DFT results

r²SCAN gives sulfur atom replacing aluminum at the Σ3 [1-10](112) symmetric tilt grain boundary in NiAl of CsCl type (lowest-energy site, one solute atom per 0.80 nm²) a d_min(S-Ni) at the S solute of 2.22 Å, a d_min(S-Al) at the S solute of 2.60 Å, a QTAIM charge of the S solute of -0.96 e and an atomic volume of the S solute (Voronoi) of 11.7 Å³.
r²SCAN gives S substituting for Ni at the metastable form of the coincidence interface of Si-terminated NiSi2(111) with N-terminated TiN(111) (most favorable segregation site, 1 solute per 0.88 nm², supercell with 7:12 surface cells, rotation angle 10.9°, in-plane strains in TiN of -2.8% and -2.8%) (remark: an idealized interface, with no sites tried inside the TiN; the clean interface may be only metastable) a d_min(S-Ni) at the S solute of 2.19 Å, a d_min(S-Si) at the S solute of 2.22 Å, a d_min(S-N) at the S solute of 2.59 Å, a QTAIM charge of the S solute of -1.16 e and an atomic volume of the S solute (Voronoi) of 14.4 Å³.